Calculated properties

HSE06 hybrid DFT run on beta-Ga₂O₃, complex formed by substitutional Li on the Ga site and substitutional Fe on the Ga site, charge +1, spin 3, on the Ga site with 4 O at a mean 1.84 Å and the Ga site with 6 O at a mean 2.00 Å, about C1 symmetry, nucleus: O with 3 Ga at 1.85 to 2.01 Å, 5.79 Å from the atom with the most spin finished: smallest-magnitude principal value of the ¹⁷O hyperfine tensor = -2.09 MHz, ¹⁷O HFC principal value Aii (second largest in magnitude) = -2.13 MHz, ¹⁷O HFC principal value Aii (greatest in magnitude) = -15.7 MHz, core-polarisation term of the isotropic ¹⁷O HFCC = 3.79 MHz
r²SCAN+rVV10 run on amorphous Si₃N₄ with 4.3 NH₂/nm² and 4.3 NH/nm², band of the antisymmetric N-H stretch of hydrogen-bonded NH2 bonded to Si (one mode per cell) at the reacting site before the step N-H* + Hf(NMe2)4 → N-Hf(NMe2)3* + HNMe2, slab model with a cell area of 1.2 nm² (remark: such values missed their lab check in r2SCAN+rVV10; one small patch, and a learned potential made the glass) finished: harmonic frequency ω = 3643 cm⁻¹, ν̃_harm with H replaced by ²H = 2690 cm⁻¹
r²SCAN ΔSCF on r²SCAN+rVV10 geometries run on bare NiSi(010), in the setting Pnma, whose b is the shortest axis, C atom (bonded to H and 2 C) of intact adsorbed CpH, coverage 0.89 per nm² (remark: its lab check passed, but had no case like this; the thin slab distorts; the surface is metastable, as it has a lower form) finished: BE(C 1s) relative to the Fermi edge with single-line experimental calibration = 284.01 eV
DFT (PBEsol) run on TiN (space group Fm3̄m), open step along [112̄] on the N-terminated (111) surface, step of single-layer height, not reconstructed, (243) vicinal model, terrace width = 8.9 Å, energetically preferred edge termination (PBEsol, midpoint chemical potentials), lowest edge coordination number 3 at N, step excess ΔN_N = −1 per period with respect to bulk and terraces, reported for the N site of coordination number 4 (r_cut = 2.53 Å) finished: outward displacement from the bulk position normal to the vicinal surface = -0.12 Å, average change from bulk in the lengths of bonds to neighboring atoms = -3.9 %
r2SCAN meta-GGA run on Ag (space group Fm3̄m), Ag-site Ti at the energy barrier top for 1/6[112̄] shear on (111) (remark: not checked against measurements) finished: E_seg at the site nearest the fault plane, negative for binding = 0.036 eV, segregation energy at the lowest-energy site near the fault (negative = bound) = 0.003 eV, Δγ per 1% of sites (dilute random solution estimate) = 2.0 mJ/m²
HISS run on O vacancy in amorphous Al–Sn–Zn–O with a cation ratio Al:Sn:Zn of 1:2:4, mean over sites, Fermi level at the conduction band minimum, against ½O₂ (remark: a learned potential made the glass; not checked against measurements) finished: formation energy of the defect in the +2 charge state = 4.85 eV, formation energy of the defect in the 0 charge state = 3.64 eV
PBEsol on HSE06 geometries run on Ge, Mn in an interstitial position, at the measured lattice, charge +2, spin 5/2, about Td symmetry, nucleus: Ge with 4 Ge at 2.45 to 2.52 Å and 1 Mn at 2.58 Å, 2.58 Å from the atom with the most spin, mean of 4 alike (remark: the isotropic part lacks core polarization) finished: ⁷³Ge Fermi contact hyperfine interaction = 0.71 MHz, b(⁷³Ge) (hyperfine tensor with A∥ = a + 2b) = 0.51 MHz
r²SCAN + a Boltzmann size-effect model run on CaNiIn4 (space group Cmcm), (100) top surface, current along [001], single crystal with fully diffuse surfaces (remark: not checked against measurements; its bulk resistivity comes from a calculation that missed its lab check) finished: electrical resistivity at T = 295 K for a square cross-section interconnect line with 5 nm width = 48.0 μΩ cm, electrical resistivity at T = 295 K for a square cross-section interconnect line with 10 nm width = 32.0 μΩ cm, electrical resistivity at T = 295 K for a square cross-section interconnect line with 20 nm width = 23.4 μΩ cm
HSE06 on r²SCAN geometries run on amorphous In-Ga-Zn oxide (In:Ga:Zn = 1:3:6), O atom (bonded to 3 In and 1 Zn at 2.03 to 2.34 Å), defect-free, quenched sample 7 (remark: such values missed their lab check; a learned potential made the glass) finished: ¹⁷O C_Q = 4.59 MHz
rev-vdW-DF2 run on conversion of adsorbed Ru(acac)2(CO)₂ into adsorbed Ru(CH₃C(O)CHC(CH₂)O)(acac)(CO)₂ plus adsorbed H on Ru(0001) covered beforehand with 7.5 O per nm², 1.59 nm² cell, acac: acetylacetonate (remark: this method missed its lab check on clean surfaces' barriers) finished: activation energy from the adsorbed reactant = 0.12 eV, ΔΔE_TS (covered − clean, each vs. gas phase) = 1.00 eV
HSE06 hybrid DFT run on GaAs, complex formed by a vacancy on the Ga sublattice and substitutional Be on the Ga site, N↑ − N↓ equivalent to 0 μB at q = 0 and 1 μB at q = -1, higher-lying local minimum at q = -1 (remark: the same atoms are lower as another defect; the spin is unsure; may be a broken-symmetry spin state; from an extrapolated curve; such barriers missed their lab check, and real ones can be far lower) finished: classical barrier to electron trapping by the defect in charge state 0, from configuration-coordinate curves = 1.14 eV, Marcus electron-capture barrier, q = 0 = 0.68 eV, classical h⁺ capture barrier (CCD curve crossing, q_initial = -1) = 0.04 eV, Marcus barrier for hole capture in charge state -1 = 0.02 eV
rev-vdW-DF2 run on the reaction AlH3* + NiCl2* → AlH3Cl* + NiCl* on Al-terminated Ni2Al3(10-11) (remark: this method missed its lab check) finished: barrier height from the separately adsorbed reactants = 0.56 eV
r²SCAN with HSE06 band edges run on ZnMgO₂ (space group Pmc2₁), substitutional Ce on the Zn site, ordered phase of the alloy (remark: an unsure finite-size correction; not checked against measurements) finished: zero-phonon transition energy for hole capture by the q = +1 defect = 2.09 eV, lattice relaxation energy for hole capture by the +1 charge state = 0.81 eV, mean phonon energy Eph for capture of a hole by the +1 charge state = 66 meV, lower bound on the HR factor for hole capture at charge +1 = 12.3, classical hole capture barrier from the configuration coordinate diagram (initial charge +1) = 0.51 eV, spectral width of the emission at T = 300 K (h⁺ capture, initial q = +1) = 0.59 eV
r2SCAN meta-GGA run on amorphous indium-zinc oxide (2:1 In:Zn), O atom (bonded to 4 In; 2.64 Å from the defect) at an O vacancy with one H 3.3 Å away (charge -1; as H on metal; the missing O was bonded to 3 In and 1 Zn; the metals nearest to the vacant site are In at 1.8 Å, In at 1.9 Å, In at 2.0 Å, In at 3.4 Å and In at 3.5 Å) (remark: such values missed their lab check; a learned potential made the glass; metals trap two of the electrons, and in HSE06 such forms are almost never as stable as charge +1) finished: ¹⁷O C_Q = -1.03 MHz, EFG tensor asymmetry = 0.21
r²SCAN+rVV10 run on pristine α-Al₂O₃(0001), B atom (bonded to 3 C, and to O of the surface) of intact adsorbed BMe3, adsorption density 0.73 nm⁻² finished: d_min(B–C) = 1.61 Å, longest B-C bond distance = 1.72 Å, adsorbate–surface B–O bond length = 1.67 Å, height along the surface normal, measured from the adsorbate-free slab's topmost heavy atom = 1.7 Å
PBEsol on HSE06 geometries run on ZnO, substitutional Tc on the Zn site, charge +3, spin 1, about C3v symmetry, nucleus: Zn with 4 O at 1.90 to 2.24 Å, 3.11 Å from the atom with the most spin, mean of 3 alike (remark: the isotropic part lacks core polarization) finished: isotropic hyperfine coupling constant of ⁶⁷Zn = 10.6 MHz, ⁶⁷Zn anisotropic hyperfine constant b (A∥ = a + 2b) = 0.44 MHz
transition-state theory on rev-vdW-DF2//r²SCAN+rVV10 run on α-cristobalite SiO2(101) with 4.9 single silanols per nm², reaction O-SiH2(SiH3)* + NH3 → O-SiH2(NH2)* + SiH4 (co-reactant's ligand exchange; following O-H* + Si3H8 → O-SiH2(SiH3)* + SiH4; the grafted Si is bonded to one O of the surface), 1.63 nm² cell (remark: r2SCAN+rVV10 missed its lab check on barriers; a higher saddle may lie on the way) finished: decadic logarithm of the rate of passage over the barrier (s⁻¹ per empty site) starting from gas at 1 Torr and 100 °C = -10.6, decadic logarithm of the rate of passage over the barrier (s⁻¹ per empty site) starting from gas at 1 Torr and 200 °C = -7.9, decadic logarithm of the rate of passage over the barrier (s⁻¹ per empty site) starting from gas at 1 Torr and 300 °C = -6.2, decadic logarithm of the rate of passage over the barrier (s⁻¹ per empty site) starting from gas at 1 Torr and 400 °C = -5.0, log_10 k(100 °C) for barrier crossing by the adsorbed reactant (k in s⁻¹) = -9.8, log_10 k(200 °C) for barrier crossing by the adsorbed reactant (k in s⁻¹) = -5.3
HSE06 hybrid DFT run on 3C-SiC, Si interstitial, 3C polytype, charge +3, spin 1/2, about C3v symmetry, nucleus: C with 4 Si at 1.82 to 1.90 Å, 3.65 Å from the atom with the most spin, mean of 3 alike (remark: the cell is far too small for this state) finished: carbon-13 contact hyperfine coupling = 30.5 MHz, ¹³C anisotropic hyperfine parameter b (A∥ = a + 2b) = 0.06 MHz, Voronoi spin population of the atom = 0.005 electrons, s-orbital spin population in the atom's PAW sphere = 0.004 electrons, l = 1 component of the spin population in the atom's PAW sphere = 0.001 electrons
PBEsol on r²SCAN geometries run on V₂N (space group P3̄1m), Si diffusion via vacancies, substituting for V, as a complex with a vacant V site (remark: not checked against measurements) finished: binding energy of the solute–vacancy pair (positive values mean binding) = 0.46 eV
r²SCAN+rVV10 run on bare Ir(111), gain peak (mostly the bend of CH bonded to two C and Ru) in the infrared difference spectrum (after less before, reacting groups only, field normal to the surface, 20 cm-1 line width) of the step Ru(EtCp)2 → C14H17Ru* + H* (Ru(EtCp)2 dissociates at a C-H bond of an ethyl's CH3), 1.0 nm² cell (remark: not checked against measurements; the product may have lower forms) finished: ΔIIR gained per cell (equal-height single line) = 1.4 km/mol
RPBE//rev-vdW-DF2 run on the reaction NH3* + F* → NH2* + HF* on Si-terminated Mo5Si3(110) (remark: a lower minimum lies just before the saddle) finished: barrier height from the separately adsorbed reactants = 1.28 eV
HSE06 hybrid DFT run on MgO, substitutional Sc on the Mg site, total magnetic moment 0 μB for q = +1 and 1 μB for q = 0 finished: ε(0/+1) − Ev = 6.26 eV, donor ionization energy (0/+1) = 0.28 eV
optB88-vdW//rev-vdW-DF2 run on SiH₄* → SiH₃* + H* on Mo(321) precovered with 5.4 Si/nm², periodic surface cell of 1.11 square nanometres (remark: the same calculation in rev-vdW-DF2 missed its lab check on clean surfaces' barriers; an adsorbed state may be short-lived; it may split as it lands) finished: activation energy from the adsorbed reactant = 0.01 eV
HSE06 hybrid DFT run on AlN, complex formed by substitutional Li on the Al site and substitutional Hf on the Al site, charge 0, spin 1/2, about C1 symmetry, nucleus: N with 4 Al at 1.88 to 1.90 Å, 2.91 Å from the atom with the most spin finished: nitrogen-14 hyperfine interaction tensor eigenvalue closest to zero = 0.82 MHz, ¹⁴N HFC principal value Aii (second largest in magnitude) = 0.83 MHz, A(¹⁴N) principal value (largest in magnitude) = 7.38 MHz, core-polarization contribution to the ¹⁴N isotropic hyperfine coupling constant = -2.01 MHz
r²SCAN+rVV10 run on clean Si(001)-2x1, reaction PH2C(CH3)3(g) → PHC(CH3)3* + H* (dissociative adsorption) at neighbouring atoms of two dimers in one row (bare Si and bare Si), 2.36 nm² simulation cell (remark: this method missed its lab check on barriers; the path was followed in a higher electronic state) finished: activation energy from the adsorbed state = 0.67 eV
r²SCAN+rVV10 run on one aluminum atom on an unsupported, defect-free monolayer of 1T-ZrS₂, at its energetically most favourable site (remark: the spin state depends on the k-mesh) finished: Hirshfeld magnetic moment of Al = 0.00 Bohr magnetons, total spin moment of the cell = 1 Bohr magnetons
harmonic transition-state theory on rev-vdW-DF2 run on reaction Hf(cyclo[CCHCHCHCH])Cp(NH)Cl* → Hf(cyclo[CCHCHCHCH])(NH)Cl* + (Cp)* on Hf/N-terminated HfN(100) (remark: this method missed its lab check on barriers) finished: log10 of the forward rate constant in s⁻¹ at 200 °C = -2.1, log10 of the forward rate constant in s⁻¹ at 300 °C = 0.5, log10 of the forward rate constant in s⁻¹ at 400 °C = 2.4, log10(k_rev/s⁻¹) at 300 °C, per site at unit coverages = -3.4
PBEsol on r²SCAN+rVV10 geometries run on perovskite NaTaO3, (111) film at 0% biaxial strain, space group P21/c, pseudocubic axes a ≤ b ≤ c (remark: not checked against measurements; functionals give different space groups) finished: mean Z*aa(O) = -3.13 e, average Born effective charge of O along the b axis = -3.13 e, mean Z*cc(O) = -3.13 e
transition-state theory on RPBE//r²SCAN+rVV10 run on LaF3(0001), ligand transfer F* + TiCl4 → Cl* + TiFCl3, which hands Cl to a top La atom (originally bonded to 9 F; already with 1 Cl in place of as many F), 1.33 nm² cell (remark: r2SCAN+rVV10 missed its lab check on barriers; a lower path may exist; other bonds change too) finished: log10 of the rate in s⁻¹ at which a free site reacts over the barrier with the gas at 1 Torr, 250 °C = -7.9, log10 of the rate in s⁻¹ at which a free site reacts over the barrier with the gas at 1 Torr, 350 °C = -6.5
r2SCAN meta-GGA run on ZnGaInO₄ (space group P2/m), complex formed by a vacancy on the In sublattice and a Ga-on-Zn antisite defect, cation-ordered structure, In site coordinated by 6 O, average distance 2.19 Å, total magnetic moment 2 μB for q = +2 and 1 μB for q = +1 (remark: the same atoms are lower as another defect; one charge would lose its carrier to a band) finished: generalized coordinate change ΔQ, charge states +2/+1 = 1.62 amu^½ Å, maximum ionic displacement between the +2 and +1 charge states = 0.11 Å
r²SCAN with HSE06 band edges run on ScAl7N8 (space group Cm), Bi on Sc's site, an ordered alloy (remark: spin-orbit coupling matters here, and is left out; the host's gap may be too narrow) finished: ε(+1/+2) − Ev = 2.17 eV, Ec − ε(+1/+2) = 3.17 eV, ε(0/+1) − Ev = 2.93 eV, donor ionization energy (0/+1) = 2.41 eV, acceptor ionization energy (−1/0) = 4.95 eV, Ec − ε(−1/0) = 0.39 eV
r²SCAN+rVV10 run on La₂O₃(0001) (hexagonal, hydroxylated, 10.0 OH/nm²), surface O atom (bonded to 2 La, and to Al of the adsorbate; accepting an H bond from O; 0.4 Å below the adsorbate-free surface's top heavy atom) beside the adsorbed product of the step O-H* + O-AlMe2* → (O)2AlMe* + CH4 (earlier: AlMe3 monomer binds at O-H and loses Me as CH4), adsorption density 0.83 nm⁻² (remark: one of several forms of this termination; the surface is metastable, as it has a lower form; the product may have lower forms) finished: d_min(O–La) = 2.39 Å, longest O-La bond distance = 2.47 Å, O–Al bond length to the adsorbate = 1.76 Å, acceptor···H separation in the H bond accepted from O–H = 2.17 Å